DFT results

With TM, we obtain for the (101) surface plane of PdAuAl4 in #123 (3.4 Å thick film) (remark: doubtful) a work function of 4.3 eV.
Calculations on the (100) surface plane of SrZnOTe in #36 (4.2 Å thick film) with HSE06 yield an electron affinity of 2.4 eV.
With r2SCAN, we obtain for Sb substituting for Ga in zinc-blende GaAs in F-43m (12.5% Sb) (remark: doubtful) a net spin moment of the cell of 0.130 μB and a largest spin moment on one atom of 0.022 μB.
Calculations on a neutral indium vacancy (site 2 of 2) in In3AlN4 in #38 (32-site supercell) with HLE17 yield a net spin moment of the cell of 3.002 μB and a largest spin moment on one atom of 0.658 μB.
Calculations on Li substituting for Pt (next to 11 Pt and 1 Ti) in TiPt8 in I4/mmm (12.5% Li) with LDA yield a density of states within about 0.4 eV of the Fermi level of 0.725 states/eV per atom.
Calculations on Nb2Au in #69 with TPSS yield a computed band gap of 0.0 eV.
Calculations on Mn substituting for V in alpha-V2O5 in Pmmn (12.5% Mn) with PBEsol yield a net spin moment of the cell of 2 μB and a largest spin moment on one atom of 1.351 μB.
With PBEsol+SOC, we obtain for a copper-for-magnesium substitution in Mg2HgZnSe4 in #121 (1 of 8 replaced) (remark: doubtful) a net spin moment of the cell of 0.049 μB and a largest spin moment on one atom of 0.016 μB.